Simulation summary

compound; system; method; remark; harmonic freq. (intensity-weighted avg.) [1/cm]
hydroxylated monoclinic HfO2(-111), with 2.3 terminal OH and 2.3 bridging OH per nm²; band of the O-H stretch of hydrogen-bonded OH bonded to two Hf (2 modes per cell) at the reacting site before the step O-H* + Si(nPr)Cl3 → O-Si(nPr)Cl2* + HCl, 1.3 nm² cell; GGA-PBEsol; such values missed their lab check in r2SCAN+rVV10; 2684